Computed values

Task: estimate the r2SCAN+U result for Ni2F5 (C2/c).
Answer: average volume per atom 11.2 Å³/atom